Calculated properties

Compound	Symmetry	Case	experiment	Functional	Remark	Result
Pd2AuZn3	P4/mmm	at 2.5 GPa	-	OFR2	-	N(E) within ~0.2 eV of EF 0.268 states/eV per atom
Cs2SrFeO6	Fm-3m	-	-	PET-OMat-S (machine-learned potential)	not the ground state; without LO-TO splitting	ω_max(Γ) 556 cm⁻¹
SbF3	Cmcm	-	SbF3 (orthorhombic, Ama2): formation enthalpy = -915.5 kJ/mol, or -2.372 eV/atom (298 K)	DFT-PBEsol	-	ΔEf -2.25 eV atom⁻¹
ordered Hf0.75Zr0.25O2	Pm	-	-	DFT-r2SCAN	-	ε∞ (isotropic average) 5.428; directionally averaged long-wavelength refractive index 2.330